Simulation summary

PBEsol predicts that the (11-20) ordered CdS0.2Te0.8 surface (R3m, No. 160) (slab thickness = 6.8 Å) has a surface energy per unit area of 0.28 J m⁻². HSE06 predicts that the (001) Ti2Ru surface (Cmcm, No. 63) (slab thickness = 11.0 Å) (remark: doubtful: it includes the strain energy of another functional's geometry) has a surface energy per unit area of 2.50 J m⁻². r2SCAN+SOC gives the (100) Ag8Sb surface (I4/mmm, No. 139) (slab thickness = 17.4 Å) (remark: doubtful: it includes the strain energy of another functional's geometry) a surface energy per unit area of 0.95 J m⁻². SOGGA gives the (010) surface of Hf2ZrIn3 (Cmmm) (19.7 Å film) (remark: doubtful: it includes the strain energy of another functional's geometry) a surface energy per unit area of 1.60 J m⁻².